Computed values

rhodium tin telluride (RhSnTe2) (space group R-3m) by r²SCAN -> magnetic moment 0.0 μB per atom
ScPdGa4 (space group Cmcm) by r²SCAN -> magnetic moment 0.0 μB per atom
NbSSi (space group Immm) by PBE -> density 5.12 g/cm³, energy above competing phases 187 meV/atom, cohesive energy 5.53 eV/atom, states at Fermi level 0.15 per eV per atom
cesium lithium fluoride (Cs4Li3F7) (space group P321) by r²SCAN -> electronic permittivity by r2SCAN 1.97
actinium palladium gallium silicide (AcPdGaSi2) (space group I4mm) by r²SCAN -> density 7.63 g/cm³, cohesive energy 4.65 eV/atom, states at Fermi level 0.356 per eV per atom
B2Bi2O12Si3 (space group I2_13) by r²SCAN -> calculated least direct gap 4.72 eV
niobium cobalt arsenide (NbCoAs) (space group Pnma) by r²SCAN -> largest atomic moment 0.84 μB, magnetisation 0.23 T, size of the spin polarisation at Fermi level 6 %, lead of parallel spins over the best other order 23 meV per magnetic atom
L12 Pt3Sn (space group Pm-3m), (111) surface by RPBE -> adsorption energy of H by RPBE -0.53 eV, adsorption energy of S by RPBE -1.14 eV, adsorption energy of H less that of S by RPBE 0.61 eV
Na2Si4O9 (space group C2) by r2SCAN+rVV10 -> formation energy -2.8 eV per atom
H/Ge4/H at a sheet hole density of 2.1×10¹³ cm⁻² by Quantum ESPRESSO (PBE, charged gate) -> Stark shift of the gap -34 meV, gate voltage -1.42 V
double perovskite Ca2NbO6Sc by DD-r2SCANH with spin-orbit coupling -> excess of the least direct gap over the band gap by DD-r2SCANH 0.00 eV
zinc gallium iodide (ZnGa2I4) (space group P2_1) by r2SCAN+rVV10 -> hole mass in the heaviest direction 1.05 mₑ, holes' distance to the next band at their edge 0.43 eV, electrons' least distance to the next band, among the states near their edge 0.09 eV, holes' least distance to the next band, among the states near their edge 0.31 eV, distance from the electrons' edge to the other spin's 0.00 eV, distance from the holes' edge to the other spin's 0.00 eV